| Formula | Space group | Theory | Energy to release solid antimony in the random-phase approximation [eV per Sb atom] |
|---|---|---|---|
| half-Heusler CoSbTi | F-43m, #216 | the RPA on a reaction (on r2SCAN's orbitals) | 1.46 |